DFT results

With rVV10, we obtain for CH3F (P2_1/c) (remark: doubtful) a directionally averaged hole effective mass (harmonic mean) of 2.890 m_0.

With PBEsol, we obtain for Al4InGaP4As2 (Cm) (+3% uniaxial strain parallel to [001]) a directionally averaged hole effective mass (harmonic mean) of 0.235 m_0, a strain-induced change in total energy of 6.679 meV per atom and a uniaxial stress σ (positive in tension) of 3.306 GPa.

With SCAN, we obtain for YSc2AlN4 (C2/m) a directionally averaged hole effective mass (harmonic mean) of 0.418 m_0.

Calculations on K4AuCuAsP (Cm) with N12 yield a directionally averaged hole effective mass (harmonic mean) of 1.659 m_0.

With PBEsol, we obtain for LiClF6 (R-3) a directionally averaged hole effective mass (harmonic mean) of 3.984 m_0 and a median optical transition energy of 6.377 eV.

Calculations on Al5GaP5As (Pmm2) (+4.5% shear, axes [001] and [010]) with LDA yield a directionally averaged hole effective mass (harmonic mean) of 0.305 m_0.

With PBEsol, we obtain for YGeTaO6 (P312) (remark: doubtful) a directionally averaged hole effective mass (harmonic mean) of 2.100 m_0.

Calculations on C12H12N2Te2 (P-1) with rVV10 yield a directionally averaged hole effective mass (harmonic mean) of 1.100 m_0.

Calculations on Li6UO6 (R-3m) (+2% biaxial strain in the (0001) plane) with PBEsol (remark: doubtful) yield a directionally averaged hole effective mass (harmonic mean) of 2.431 m_0.

With LDA, we obtain for NaC9H7O7 (P-1) (remark: doubtful) a directionally averaged hole effective mass (harmonic mean) of 2.659 m_0.

Calculations on CsRbNa2SeS (Amm2) with PBEsol (remark: doubtful: it relaxed to a cell whose proportions differ from the given one's by over 8%) yield a directionally averaged hole effective mass (harmonic mean) of 1.171 m_0 and a total energy with respect to the Imm2-ordered phase of -1.113 meV per atom.

With PBEsol, we obtain for Li2MgI4 (Cmmm) (remark: doubtful: two programs disagree under PBEsol) a directionally averaged hole effective mass (harmonic mean) of 0.644 m_0.

Calculations on Cd6S2Se3Te (Pm) (+1.6% uniaxial strain parallel to [001]) with PBEsol+D3 yield a directionally averaged hole effective mass (harmonic mean) of 0.177 m_0.

Calculations on ScHI2 (R3m) (+1.5% shear, axes [1-100] and [0001]) with M11-L yield a directionally averaged hole effective mass (harmonic mean) of 1.208 m_0.

With PBEsol, we obtain for OsTlBr6 (R-3m) (-1.5% uniaxial strain along [11-20]) (remark: doubtful) a directionally averaged hole effective mass (harmonic mean) of 1.189 m_0.

Calculations on monoclinic zirconium dioxide (P2_1/c) (+4.5% shear, axes [100] and [010]) with HSE06 (remark: doubtful) yield a directionally averaged hole effective mass (harmonic mean) of 2.482 m_0.

With r2SCAN, we obtain for monoclinic scandium oxyfluoride (+1% biaxial strain parallel to (001)) (remark: doubtful) a directionally averaged hole effective mass (harmonic mean) of 1.603 m_0.

Calculations on Si2H4O2SSe (Pc) (2 GPa) with rVV10 yield a directionally averaged hole effective mass (harmonic mean) of 3.469 m_0.

Calculations on Ga5NP4 (Imm2) with LDA (remark: doubtful: the gap is so narrow that the bands may be inverted) yield a directionally averaged hole effective mass (harmonic mean) of 0.327 m_0.

With r2SCAN, we obtain for Rb2AgTlF6 (C2/m) (+2% uniaxial strain along [100]) (remark: doubtful) a directionally averaged hole effective mass (harmonic mean) of 1.825 m_0.

Calculations on As2SO2 (C2) (+4.5% biaxial strain parallel to (001)) with LDA yield a directionally averaged hole effective mass (harmonic mean) of 1.167 m_0.

With r2SCAN+rVV10, we obtain for Sn4H8N2S2 (C2/c) a directionally averaged hole effective mass (harmonic mean) of 2.450 m_0, a shear modulus (VRH average) of 6.28 GPa, a Young's modulus E in the Hill approximation of 15.72 GPa and a ν_H of 0.251.

With r2SCAN+D3(BJ), we obtain for GaS (gallium(II) sulfide) (R-3m) (under uniaxial strain of +2.4% in the [11-20] direction, other dimensions fixed) a directionally averaged hole effective mass (harmonic mean) of 0.460 m_0, a strain-induced change in total energy of 4.240 meV per atom and a uniaxial stress σ (positive in tension) of 2.696 GPa.

Calculations on SrTaNO2 (P4mm) with WC yield a directionally averaged hole effective mass (harmonic mean) of 0.513 m_0.